Computed values

At the rev-vdW-DF2 level, CCCC(ads) on Mo₃Si(110) with Si termination shows a net adsorbate charge (Bader partitioning of the electron density) of -3.41 e, a change in work function due to adsorption of one adsorbate per 1.35 nm² of 0.04 eV and a maximum harmonic vibrational wavenumber of the adsorbate of 1269 cm⁻¹. According to rev-vdW-DF2, Mo(PF3)6 adsorbed on Si-terminated tetragonal MoSi2(112) precovered with 15.7 Si per nm² (1.65 nm² cell) (remark: the surface itself rearranges; the layer rearranges into a lower form than its reference; the search may have missed a lower arrangement of the layer; the layer is metastable) has a net adsorbate charge (Bader partitioning of the electron density) of -0.13 e, an adsorption-induced work function change of 0.19 eV and a maximum harmonic vibrational wavenumber of the adsorbate of 907 cm⁻¹. At the rev-vdW-DF2 level, cyclic BBB adsorbed on the Ru(10-15) surface shows a net adsorbate charge (Bader partitioning of the electron density) of -0.27 e, a change in work function due to adsorption of one adsorbate per 1.35 nm² of 0.16 eV and a maximum harmonic vibrational wavenumber of the adsorbate of 895 cm⁻¹. According to rev-vdW-DF2, H(ads) on Mo(111) has a net adsorbate charge (Bader partitioning of the electron density) of -0.44 e, a change in work function due to adsorption of one adsorbate per 1.2 nm² of 0.01 eV and a maximum harmonic vibrational wavenumber of the adsorbate of 1315 cm⁻¹. At the rev-vdW-DF2 level, the cyclo[C(CH₂CH₃)(Si)CHCHCHCH] ring adsorbed on Si-terminated IrSi(011) (b < a < c setting) shows a net adsorbate charge (Bader partitioning of the electron density) of -0.34 e, a change in work function due to adsorption of one adsorbate per 1.57 nm² of -0.43 eV and a maximum harmonic vibrational wavenumber of the adsorbate of 3103 cm⁻¹. According to r2SCAN+rVV10, NH3 adsorbed on GaN(0001), with H on three in four of the top Ga atoms (coverage 0.95 per nm², intact) (remark: the slab has an unscreened polarization field) has a Bader net charge on the adsorbed molecule or its fragments of 0.13 e and a vacuum level shift upon adsorption of -0.82 eV. At the r2SCAN+rVV10 level, SiCl4 adsorbed on aminated monoclinic HfO2(001), with 3.8 bridging NH2 and 3.8 bridging OH per nm² (coverage 0.95 per nm², intact) (remark: the surface is metastable, as it has a lower form) shows a Bader net charge on the adsorbed molecule or its fragments of 0.05 e and a vacuum level shift upon adsorption of 0.96 eV. According to rev-vdW-DF2, CO adsorbed on the Ir(111) surface precovered with 9.7 × 10^14 O atoms/cm² (1.03 nm² cell) (remark: the layer rearranges into a higher form than its reference, and a lower one may exist; the search may have missed a lower arrangement of the layer) has a net adsorbate charge (Bader partitioning of the electron density) of -0.04 e, an adsorption-induced work function change of 0.00 eV and a maximum harmonic vibrational wavenumber of the adsorbate of 2036 cm⁻¹. At the r2SCAN+rVV10 level, NbCl5 adsorbed on β-Si3N4(0001) with 6.0 NH2 and 6.0 NH per nm² (coverage 0.67 per nm², intact) shows a Bader net charge on the adsorbed molecule or its fragments of -0.18 e and a vacuum level shift upon adsorption of 1.11 eV. At the rev-vdW-DF2 level, CCCHCHO adsorbed on Cu(111) shows a net adsorbate charge (Bader partitioning of the electron density) of -1.00 e, a change in work function due to adsorption of one adsorbate per 0.9 nm² of -0.57 eV and a maximum harmonic vibrational wavenumber of the adsorbate of 3075 cm⁻¹. At the rev-vdW-DF2 level, AlClI adsorbed on Al/Co-terminated CoAl(110) (remark: a bond is so stretched that an adsorbate may be little more than its pieces; some starts fell apart, so it may be short-lived) shows a net adsorbate charge (Bader partitioning of the electron density) of 0.41 e, a change in work function due to adsorption of one adsorbate per 0.91 nm² of 0.09 eV and a maximum harmonic vibrational wavenumber of the adsorbate of 560 cm⁻¹. According to rev-vdW-DF2, CH₂C(CH₂)NCCHN on Ni-terminated delta-Ni₂Si(100) (axes b < a < c) has a net adsorbate charge (Bader partitioning of the electron density) of -1.25 e, a change in work function due to adsorption of one adsorbate per 1.05 nm² of -0.28 eV and a maximum harmonic vibrational wavenumber of the adsorbate of 3077 cm⁻¹. At the rev-vdW-DF2 level, atomic C adsorbed on Ni/Si-terminated NiSi(010) (axes b < a < c) shows a net adsorbate charge (Bader partitioning of the electron density) of -1.86 e, a change in work function due to adsorption of one adsorbate per 1.16 nm² of 0.03 eV and a maximum harmonic vibrational wavenumber of the adsorbate of 821 cm⁻¹. At the rev-vdW-DF2 level, CCHCHCC adsorbed on Al/Rh-terminated RhAl(110) shows a net adsorbate charge (Bader partitioning of the electron density) of -1.63 e, a change in work function due to adsorption of one adsorbate per 1.01 nm² of -0.39 eV and a maximum harmonic vibrational wavenumber of the adsorbate of 3078 cm⁻¹. At the rev-vdW-DF2 level, CH₃C(C)CCH₃ on CsCl-type RuSi(110) terminated by both Ru and Si shows a net adsorbate charge (Bader partitioning of the electron density) of -1.65 e, a change in work function due to adsorption of one adsorbate per 0.97 nm² of -0.72 eV and a maximum harmonic vibrational wavenumber of the adsorbate of 3027 cm⁻¹. At the rev-vdW-DF2 level, Ti(cyclo[CCHCHCHCHCH]) adsorbed on Si-terminated TiSi(210) (axes b < c < a) shows a net adsorbate charge (Bader partitioning of the electron density) of -0.57 e, a change in work function due to adsorption of one adsorbate per 0.97 nm² of -0.72 eV and a maximum harmonic vibrational wavenumber of the adsorbate of 3109 cm⁻¹.